Simulation summary

Formula  System  Functional  Remark  C_Q(⁶⁷Zn) [MHz]
amorphous In-Zn-O with In:Zn = 1:3  Zn atom (bonded to 4 O; 2.59 Å from the defect) at interstitial H (charge -1; as a hydroxyl; nearest metals In at 2.3 Å, Zn at 2.4 Å, Zn at 2.6 Å, In at 2.7 Å and Zn at 2.7 Å)  LAK on r2SCAN geometries  such values missed their lab check; a learned potential made the glass; it may ionize in a larger cell; metals trap two of the electrons, and in HSE06 such forms are almost never as stable as charge +1; the sign means little, as η is near 1  20.8